Simulation summary

With DFT-r2SCAN, we obtain for Ni3GeTe2 [#194] a net magnetization of 0.0 μB/atom.
With r2SCAN+rVV10, we obtain for GaCl [#63] a volume of 24 Å³ per atom.
With DFT-r2SCAN, we obtain for ordered Ti2W0.5Mo0.5Al [#123] a net magnetization of 0.0 μB/atom.
With DFT-r2SCAN, we obtain for GdRh3B [Pm-3m] a ΔH_f of -0.8 eV atom⁻¹.
With DFT-HSE06, we obtain for Cs2NaCuH6 [#139] a calculated lowest direct bandgap of 2.66 eV.
Calculations on RuIrF8 [C2] with r2SCAN+rVV10 yield a crystallographic density D_x of 5.96 g cm⁻³ and a cohesive energy of 3.90 eV atom⁻¹.
With DFT-PBE, we obtain for Ta3Nb4B5C3 [#44] a volume of 11 Å³ per atom.
Calculations on Zn3FeS4 [#115] with DFT-r2SCAN yield a volume of 19 Å³ per atom.